Calculated properties

We ran DFT-r2SCAN on Tb3O2(SeO3)2Cl (space group Pnma) and found that its volume is 16 Å³/atom.